Calculated properties

bare monoclinic HfO2(-111), surface Hf atom (bonded to 6 O and H, and to C of the adsorbate; 1.5 Å below the adsorbate-free surface's top heavy atom) beside intact adsorbed HfCp(NMe2)3, coverage 0.76 per nm²
functional: r2SCAN ΔSCF on r2SCAN+rVV10 geometries
remark: its lab check passed, but had no case like this; less sure for a transition metal in a compound
Hf 4f7/2 BE shift from the substrate signal: 0.01 eV
initial-state term of ΔE_B(Hf 4f7/2) relative to the substrate line: 0.01 eV
final-state contribution to the Hf 4f7/2 core-level shift relative to the substrate peak: 0.00 eV

(101) surface of α-cristobalite SiO2 with a single-silanol density of 4.9 nm⁻², Hf atom (in C12H15HfS; bonded to 10 C and S, and to O of the surface) of the adsorbed product of the step O-Hf(MeCp)2(OMe)* + H2S → O-Hf(MeCp)2(SH)* + MeOH (earlier: Hf(MeCp)2Me(OMe) binds at O-H and loses Me as CH4), θ = 0.61 nm⁻²
functional: r2SCAN ΔSCF on r2SCAN+rVV10 geometries
remark: not checked against measurements; the product may have lower forms; less sure for a transition metal in a compound
core-level Hf 4f7/2 binding-energy shift (relative to Hf bonded to O and 11 C in gaseous Hf(MeCp)2Me(OMe)): 0.88 eV
initial-state part of the Hf 4f7/2 shift (relative to Hf bonded to O and 11 C in gaseous Hf(MeCp)2Me(OMe)): 1.53 eV
final-state (screening) part of the Hf 4f7/2 shift (relative to Hf bonded to O and 11 C in gaseous Hf(MeCp)2Me(OMe)): -0.65 eV

β-Si3N4(0001) slab terminated by 6.0 NH2 and 6.0 NH per square nanometer of surface, Hf atom (in C9H24HfN3; bonded to 3 N, and to 2 N of the surface) of the adsorbed product of the step N-H* + Hf(NEtMe)4 → N-Hf(NEtMe)3* + HNEtMe, θ = 0.67 nm⁻²
functional: r2SCAN ΔSCF on r2SCAN+rVV10 geometries
remark: not checked against measurements; the product may have lower forms; less sure for a transition metal in a compound
hafnium 4f7/2 photoemission binding-energy shift ΔE_b, referenced to Hf bound to 4 N in tetrakis(ethylmethylamino)hafnium gas: -0.88 eV
initial-state part of the Hf 4f7/2 shift (relative to Hf bonded to 4 N in gaseous Hf(NEtMe)4): -0.05 eV
final-state (screening) part of the Hf 4f7/2 shift (relative to Hf bonded to 4 N in gaseous Hf(NEtMe)4): -0.83 eV